DFT results

W3SeO12 (C2, #5) by HSE06 (remark: doubtful: it includes the strain energy of another functional's geometry) -> formation energy referenced to the P6322 phases of SeO3 and WO3 -1.190 meV per atom